DFT results

r2SCAN run on Hf2Ti2C3 [R-3m] finished: net magnetic moment = 0.0 μB/atom